Simulation summary

| crystal | space group | theory | result |
|---|---|---|---|
| RbRhTeO<sub>6</sub> | P312 | r2SCAN meta-GGA | Curie–Weiss temperature -16 K |
| Cs2NaHgCl5 | Cmc21 | r2SCAN+rVV10 | main component V<sub>zz</sub> of the EFG tensor at Na 0.96 ×10²¹ V/m²; η<sub>Q</sub>(Na) 0.86; absolute value of the nuclear quadrupole coupling constant of sodium 2.42 MHz; frequency of the uppermost Na NQR line 1.35 MHz |
| Ag<sub>2</sub>NpBr<sub>5</sub> (silver neptunium bromide) | P1 | r2SCAN+rVV10 | 300 K effective density of valence-band states N<sub>V</sub> 4.9e+20 cm^-3; energy offset ΔE to the next same-spin valence band 0.06 eV; absolute energy difference between the majority- and minority-spin VBMs 0.78 eV |
| La-Ir-Pt-Sn compound La<sub>3</sub>IrPt<sub>2</sub>Sn<sub>3</sub> | P-62m | r2SCAN meta-GGA | E<sub>f</sub> -1.11 eV atom⁻¹ |
| Tb-Pd-Zn compound TbPdZn | P-62m | r2SCAN meta-GGA | CIELAB lightness L* 77; CIELAB a* 4; CIELAB b* 4; C* value in CIELAB color space 5 |
| YScAu4Al2 | R-3m | r2SCAN meta-GGA | N(E<sub>F</sub>) including spin-orbit coupling 0.38 per eV per atom |
| SiBCNH<sub>3</sub>Cl<sub>5</sub> | P2<sub>1</sub>/m | r2SCAN+rVV10 shifted to the HSE06 gap | n<sub>b</sub>(589 nm) 1.65; refractive index n for 589 nm light polarised at 41° to the c axis 1.69; principal refractive index at 589 nm (46° from a) 1.72 |
| InAsO<sub>4</sub> | Pnma | r2SCAN meta-GGA | mean atoms-in-molecules (AIM) basin volume for In 11.9 Å3; mean atoms-in-molecules (AIM) basin volume for As 7.7 Å3; mean atoms-in-molecules (AIM) basin volume for O 15.2 Å3 |